Computed values

GaAl3P2As2 (Amm2)
functional: AM05
mean electron effective mass: 0.32 m_e

VW₂Si₆ (C222, #21), neutral interstitial C, 36-atom simulation cell
functional: LDA
density of states within about 0.4 eV of the Fermi level: 0.249 states/eV per atom

CoNi₂Cu (I4/mmm, #139), (100) surface plane, t_film = 7.0 Å
functional: mTASK
density of states within about 0.2 eV of the Fermi level: 0.724 states/eV per atom
spin polarisation near the Fermi level: -66.09 %
largest spin moment on one atom: 2.215 μB

HfTiSe₃Te (P3m1, #156)
functional: HSE06+D3(BJ)
remark: doubtful
density of states within about 0.4 eV of the Fermi level: 0.233 states/eV per atom

Ga₃Al₅P₅As₃ (Cm, #8), Si-for-Ga substitution (site 3 of 3), 1 of 6 replaced
functional: HSE06
theoretical widest gap near the Fermi level: 1.927 eV
theoretical gap between filled and empty levels: 0.000 eV

Y₈CuSe₇ (I4/mmm, #139), P-for-Se substitution (site 2 of 2), 1 of 14 replaced
functional: r2SCAN
lattice constant a: 8.157 Å
lattice constant c: 11.53 Å
mean distance from the doped site to its 6 nearest neighbours: 2.784 Å
change in volume per atom: -0.347 %

Ir₇Co (Fm3̄m, #225)
functional: mTASK
density of states within about 0.4 eV of the Fermi level: 0.742 states/eV per atom
spin polarisation near the Fermi level: -10.65 %
largest spin moment on one atom: 2.427 μB

V₈Zn (I4/mmm, #139), neutral vanadium monovacancy (next to 13 V and 1 Zn), supercell of 27 atoms, under zinc-rich conditions
functional: SOGGA11
remark: doubtful: it includes the strain energy of another functional's geometry
formation energy: 1.81 eV